MnCu2Ga (space group Fm-3m), started as Fm-3m by PBEsol+DMFT → largest local d moment surviving at long times in the paramagnet 3.442 Bohr magnetons, largest instantaneous d-shell magnetic moment 3.594 Bohr magnetons
Sc3Ni2Ag (space group P4/mmm, No. 123), (100) plane strained biaxially by -1.2% by PBEsol+DMFT → largest local d moment surviving at long times in the paramagnet 0.062 Bohr magnetons, largest instantaneous d-shell magnetic moment 1.013 Bohr magnetons, quasi-particle mass in units of the bare band mass 1.101
ordered TiS1.25Se0.5Te0.25 (space group P3m1, No. 156), lattice parameters set to Mo4S5Se2Te values by PBEsol+DMFT → largest local d moment surviving at long times in the paramagnet 0.307 Bohr magnetons, largest instantaneous d-shell magnetic moment 1.588 Bohr magnetons, quasi-particle mass in units of the bare band mass 1.174
ordered Sr0.5Ca0.5Ni4Sn2 (space group I422, No. 97), (110) plane strained biaxially by +0.8% by PBEsol+DMFT → largest local d moment surviving at long times in the paramagnet 0.078 Bohr magnetons, largest instantaneous d-shell magnetic moment 0.958 Bohr magnetons, quasi-particle mass in units of the bare band mass 1.360
MgCu2TiS4 (space group I-4, No. 82) by PBEsol+DMFT → largest local d moment surviving at long times in the paramagnet 0.000 Bohr magnetons, largest instantaneous d-shell magnetic moment 1.475 Bohr magnetons
CoPd5 (space group P-6m2, No. 187), (0001) plane strained biaxially by +0.8% by PBEsol+DMFT → largest local d moment surviving at long times in the paramagnet 1.865 Bohr magnetons, largest instantaneous d-shell magnetic moment 2.040 Bohr magnetons
FeCo8 (space group I4/mmm) by PBEsol+DMFT → largest local d moment surviving at long times in the paramagnet 1.671 Bohr magnetons, largest instantaneous d-shell magnetic moment 2.333 Bohr magnetons, quasi-particle mass in units of the bare band mass 2.282
Ti2IrPtNi2Ga2 (space group P-4m2) by PBEsol+DMFT → largest local d moment surviving at long times in the paramagnet 0.188 Bohr magnetons, largest instantaneous d-shell magnetic moment 1.556 Bohr magnetons, quasi-particle mass in units of the bare band mass 1.301